Calculated properties

[RPBE ΔSCF on r2SCAN+rVV10 geometries] bare (010) surface of NiSi (space group Pnma, b < a and b < c), C atom (bonded to H and 2 C; one of 4 alike) of intact adsorbed benzotriazole, surface coverage 0.89 nm⁻² (remark: not checked against measurements; the thin slab distorts; the surface is metastable, as it has a lower form): core-level C 1s binding-energy shift (relative to C bonded to H and 2 C in gaseous benzotriazole, a mean over 4 such atoms, after adding the adsorbate-free surface's work function) = -1.47 eV
[r2SCAN ΔSCF on r2SCAN+rVV10 geometries] clean Co(0001), C atom (bonded to O and Co, and to 3 Co of the surface; one of 2 alike) of intact adsorbed CoCp(CO)2, surface coverage 1.19 nm⁻² (remark: not checked against measurements): core-level C 1s binding-energy shift (relative to C bonded to O and Co in gaseous CoCp(CO)2, after adding the adsorbate-free surface's work function) = -2.43 eV, initial-state part of the C 1s shift (relative to C bonded to O and Co in gaseous CoCp(CO)2, after adding the adsorbate-free surface's work function) = 0.82 eV, final-state (screening) part of the C 1s shift (relative to C bonded to O and Co in gaseous CoCp(CO)2, after adding the adsorbate-free surface's work function) = -3.25 eV
[HSE06 ΔSCF on r2SCAN+rVV10 geometries] hydroxylated wurtzite ZnO(0001) with a bridging OH density of 5.6 × 10¹⁴ cm⁻², C atom (in C2H5; bonded to 2 H and C, and to Zn of the surface) of reacted ZnEt2 (split into C2H5Zn (on O) and C2H5 (on Zn)), surface coverage 0.92 nm⁻² (remark: not checked against measurements; the slab has an unscreened polarization field; other products may be lower): core-level C 1s binding-energy shift (relative to C bonded to 2 H, C and Zn in gaseous ZnEt2) = -3.08 eV
[r2SCAN ΔSCF on HSE06 geometries] SiO₂ layer on the 4H-SiC(11̄00) surface, C atom (bonded to 4 Si at 1.87 to 1.89 Å; 3.2 Å from the defect's centre; 3.7 Å into the 4H-SiC from the interface) at a C vacancy (charge 0; 5.6 Å into the 4H-SiC from the interface) in a stack (remark: atoms' shifts narrowly missed their lab check; one small model of the interface): core-level C 1s binding-energy shift (relative to the mean line inside the 4H-SiC without the defect) = -0.12 eV
[HSE06 ΔSCF on r2SCAN+rVV10 geometries] F-terminated Si(100)-(2×1) (one F per dimer atom), C atom (bonded to 3 H and N; C-N 1.47 Å; one of 3 alike) of intact adsorbed HfCp(NMe2)3, surface coverage 0.85 nm⁻² (remark: not checked against measurements; partly dissociated, with a bond stretched by over 18%; at best metastable, as a reacted form is lower): core-level C 1s binding-energy shift (relative to C bonded to 3 H and N in gaseous HfCp(NMe2)3) = 0.61 eV
[PBEsol ΔSCF on r2SCAN+rVV10 geometries] hydroxylated monoclinic HfO2(001), with 7.6 bridging OH per nm², C atom (in C5H7O2; bonded to O and 2 C; one of 2 alike) of reacted acetylacetone (enol) (split into C5H7O2 (on Hf) and H (on O)), coverage 0.95 per nm² (remark: not checked against measurements; other products may be lower): core-level C 1s binding-energy shift (relative to C bonded to O and 2 C in gaseous Hacac, C-O 1.25 Å, C-C 1.43 to 1.50 Å) = -1.06 eV
[HSE06 ΔSCF on r2SCAN+rVV10 geometries] clean GaN(101̄0) surface, C atom (in CH3; bonded to 3 H, and to Ga of the surface; one of 2 alike) of reacted GaMe3 (split into CH3Ga (on Ga and N) and 2 × CH3 (on Ga)), surface coverage 1.01 nm⁻² (remark: not checked against measurements; other products may be lower): core-level C 1s binding-energy shift (relative to C bonded to 3 H and Ga in gaseous GaMe3) = -1.24 eV
[PBEsol ΔSCF on r2SCAN+rVV10 geometries] clean Rh(111), C atom (bonded to 3 H and N; one of 6 alike) of intact adsorbed ZrCp(NMe2)3, surface coverage 1.01 nm⁻² (remark: not checked against measurements): core-level C 1s binding-energy shift (relative to C bonded to 3 H and N in gaseous ZrCp(NMe2)3, after adding the adsorbate-free surface's work function) = -0.21 eV
[r2SCAN ΔSCF on r2SCAN+rVV10 geometries] Ge(100)-(2×1) slab with one OH at the same end of every dimer in a row and one H at the opposite end, C atom (in C2H4; bonded to 2 H and C, and to Ge of the surface; one of 2 alike) of reacted C2H4 (inserted into a surface Ge-Ge bond), surface coverage 0.78 nm⁻² (remark: not checked against measurements; other products may be lower): core-level C 1s binding-energy shift (relative to C bonded to 2 H and C in gaseous C2H4) = -1.95 eV, initial-state part of the C 1s shift (relative to C bonded to 2 H and C in gaseous C2H4) = 0.76 eV, final-state (screening) part of the C 1s shift (relative to C bonded to 2 H and C in gaseous C2H4) = -2.71 eV
[r2SCAN ΔSCF on r2SCAN+rVV10 geometries] clean rutile TiO₂(110), C atom (in C2H5; bonded to 2 H and C, and to Ti of the surface) of the adsorbed product of the step ZnEt2 → ZnEt* + Et*, surface coverage 0.87 nm⁻² (remark: not checked against measurements; the product may have lower forms): core-level C 1s binding-energy shift (relative to C bonded to 3 H and C in gaseous ZnEt2) = -1.66 eV, initial-state part of the C 1s shift (relative to C bonded to 3 H and C in gaseous ZnEt2) = 0.71 eV, final-state (screening) part of the C 1s shift (relative to C bonded to 3 H and C in gaseous ZnEt2) = -2.37 eV
[HSE06 ΔSCF] Al₂O₃ layer on the 4H-SiC(0001) surface, C atom (bonded to 1 F at 1.48 Å and 3 Si at 1.88 to 1.90 Å; bonded to the added F; 1.1 Å into the 4H-SiC from the interface at the C face (000-1) of 4H-SiC) at a C dangling bond (backed by three Si) with added F (charge 0; 0.4 Å into the 4H-SiC from the interface at the C face (000-1) of 4H-SiC) in a stack (remark: atoms' shifts narrowly missed their lab check; one small model of the interface; includes a wider rearrangement of the stack): core-level C 1s binding-energy shift (relative to the same atom without the defect) = 2.30 eV
[RPBE ΔSCF on r2SCAN+rVV10 geometries] clean Cu(111), C atom (bonded to H and 2 C; one of 2 alike) of intact adsorbed ScCp3, surface coverage 1.14 nm⁻² (remark: not checked against measurements; partly dissociated, with a bond stretched by over 18%): core-level C 1s binding-energy shift (relative to C bonded to H, 2 C and Sc in gaseous ScCp3, after adding the adsorbate-free surface's work function) = -0.71 eV
[PBEsol ΔSCF on r2SCAN+rVV10 geometries] p(2×2)-O/Ir(111) (0.25 ML, fcc hollow), C atom (bonded to 3 H and N) of intact adsorbed HNEtMe, surface coverage 0.98 nm⁻² (remark: not checked against measurements): core-level C 1s binding-energy shift (relative to C bonded to 3 H and N in gaseous HNEtMe, after adding the adsorbate-free surface's work function) = -0.43 eV
[PBEsol ΔSCF on r2SCAN+rVV10 geometries] hydroxyl-covered (0001) face of alpha-Al₂O₃ bearing 15.3 bridged OH groups per square nanometre, C atom (in C4H10AlO3; bonded to 2 H, C and Al; one of 2 alike) of the adsorbed product of the step O-AlEt2* + O3 → O-AlEt(CH2CH2-OOOH)* (earlier: AlEt3 monomer binds at O-H and loses Et as C2H6), surface coverage 0.73 nm⁻² (remark: not checked against measurements; the product may have lower forms): core-level C 1s binding-energy shift (relative to C bonded to 2 H, C and Al in gaseous AlEt3) = -2.00 eV
[PBEsol ΔSCF on r2SCAN+rVV10 geometries] hydroxylated β-Ga₂O₃(010) at a terminal OH coverage of 5.8 nm⁻² and a bridging OH coverage of 5.8 nm⁻², C atom (in C2H6GaO; bonded to 2 H, C and Ga) of the adsorbed product of the step O-GaEt2* + H2O → O-GaEt(OH)* + C2H6 (earlier: GaEt3 binds at O-H and loses Et as C2H6), surface coverage 0.73 nm⁻² (remark: not checked against measurements; the product may have lower forms): core-level C 1s binding-energy shift (relative to C bonded to 2 H, C and Ga in gaseous GaEt3) = -0.12 eV
[HSE06 ΔSCF on r2SCAN+rVV10 geometries] clean (1̄11)-oriented monoclinic ZrO₂ surface, C atom (bonded to 2 C and F) of intact adsorbed hexafluorobutadiene, surface coverage 0.75 nm⁻² (remark: not checked against measurements; at best metastable, as a reacted form is lower): core-level C 1s binding-energy shift (relative to C bonded to 2 C and F in gaseous C4F6) = -1.88 eV
[PBEsol ΔSCF on r2SCAN+rVV10 geometries] hydroxylated hexagonal La2O3(0001), with 10.0 OH per nm², C atom (in C4H10AlO; bonded to 3 H and C; one of 2 alike) of the adsorbed product of the step O-H* + AlMe2(OiPr) → O-AlMe(OiPr)* + CH4, coverage 0.83 per nm² (remark: not checked against measurements; one of several forms of this termination; the surface is metastable, as it has a lower form; the product may have lower forms; a little less sure, as it converged slowly): core-level C 1s binding-energy shift (relative to C bonded to 3 H and C in gaseous AlMe2(OiPr)) = -1.37 eV
[r2SCAN ΔSCF on r2SCAN+rVV10 geometries] amorphous SiO2 with 2.1 OSiMe3 and 2.1 OH per nm², C atom (in CO; bonded to O, and to C and Si of the surface) of reacted CO (turned into C2H3O (with CH3 from the slab, on Si)), coverage 0.69 per nm² (remark: not checked against measurements; one small patch, and a learned potential made the glass; the surface is metastable, as it has a lower form; other products may be lower; less sure, as electrons probably drifted into a level that the hole pulls down): core-level C 1s binding-energy shift (relative to C bonded to O in gaseous CO) = -4.75 eV, final-state (screening) part of the C 1s shift (relative to C bonded to O in gaseous CO) = -3.42 eV
[PBEsol ΔSCF on r2SCAN+rVV10 geometries] clean β-Si₃N₄(0001) slab, C atom (bonded to 3 H and Al) of intact adsorbed AlMe2(OiPr), surface coverage 0.67 nm⁻² (remark: not checked against measurements; the surface is metastable, as it has a lower form; at best metastable, as a reacted form is lower): core-level C 1s binding-energy shift (relative to C bonded to 3 H and Al in gaseous AlMe2(OiPr), 1.95 Å from its heavy neighbour) = 0.62 eV
[r2SCAN ΔSCF on r2SCAN+rVV10 geometries] p(2×2)-O/Pt(111) (0.25 ML, fcc hollow), C atom (in C5H5; bonded to H and 2 C; one of 2 alike) of the adsorbed product of the step RuCp2 → Ru(C5H5)* + C5H5*, surface coverage 0.94 nm⁻² (remark: not checked against measurements; the program warned about the relaxation's electronic state; the product may have lower forms): core-level C 1s binding-energy shift (relative to C bonded to H, 2 C and Ru in gaseous RuCp2, after adding the adsorbate-free surface's work function) = -0.76 eV, initial-state part of the C 1s shift (relative to C bonded to H, 2 C and Ru in gaseous RuCp2, after adding the adsorbate-free surface's work function) = 1.62 eV, final-state (screening) part of the C 1s shift (relative to C bonded to H, 2 C and Ru in gaseous RuCp2, after adding the adsorbate-free surface's work function) = -2.38 eV
[RPBE ΔSCF on r2SCAN+rVV10 geometries] clean TiN(100) surface, C atom (in C4H12NSi; bonded to 2 H, N and C; one of 2 alike) of the adsorbed product of the step SiH2(NEt2)2 → SiH2(NEt2)* + NEt2*, surface coverage 0.86 nm⁻² (remark: not checked against measurements; the program warned about the relaxation's electronic state; the product may have lower forms; the hole is probably overscreened in this small cell): core-level C 1s binding-energy shift (relative to C bonded to 2 H, N and C in gaseous SiH2(NEt2)2, after adding the adsorbate-free surface's work function) = -1.44 eV
[RPBE ΔSCF on r2SCAN+rVV10 geometries] bare Al(111), C atom (in C4F4; bonded to F and 2 C; C-F 1.35 Å, C-C 1.35 to 1.45 Å) of reacted hexafluorobutadiene (split into 2 × F (on Al) and C4F4 (on Al)), coverage 0.91 per nm² (remark: not checked against measurements; other products may be lower): core-level C 1s binding-energy shift (relative to C bonded to 2 C and F in gaseous C4F6, after adding the adsorbate-free surface's work function) = -3.79 eV
[r2SCAN ΔSCF on r2SCAN+rVV10 geometries] InGaZnO₄ (amorphous, 6.9 surface OH per nm²), C atom (bonded to 3 H and C) of intact adsorbed Pt(MeCp)Me3, surface coverage 0.86 nm⁻² (remark: not checked against measurements; one small patch, and a learned potential made the glass; the surface is metastable, as it has a lower form; partly dissociated, with a bond stretched by over 18%; a bond of the surface opens): core-level C 1s binding-energy shift (relative to C bonded to 3 H and C in gaseous Pt(MeCp)Me3) = -1.10 eV, initial-state part of the C 1s shift (relative to C bonded to 3 H and C in gaseous Pt(MeCp)Me3) = -0.26 eV, final-state (screening) part of the C 1s shift (relative to C bonded to 3 H and C in gaseous Pt(MeCp)Me3) = -0.84 eV
[PBEsol ΔSCF on r2SCAN+rVV10 geometries] pristine CoSi₂(111) terminated by a complete Si–Co–Si triple layer, C atom (in CH3; bonded to 3 H, and to Si of the surface) of reacted InMe3 (split into CH3In (on Co and Si), CH3 (on Co and Si) and CH3 (on Si)), surface coverage 0.91 nm⁻² (remark: not checked against measurements; other products may be lower): core-level C 1s binding-energy shift (relative to C bonded to 3 H and In in gaseous InMe3, after adding the adsorbate-free surface's work function) = -0.73 eV